Computed values

Crystal  Space group  System  Method  Remark  E_surf [J m⁻²]
La₂InO₂ (105) surface  I4/mmm, #139  -  DFT-r2SCAN  -  0.74
NaInSi2O6  C2/c  (110) surface  DFT-r2SCAN  -  0.99
chalcopyrite-type LiPN₂ (001) surface  -  -  DFT-r2SCAN  may be polar  2.62
Cs₂GeSe₃ (010) surface  C2/m, #12  -  r²SCAN+rVV10  -  0.22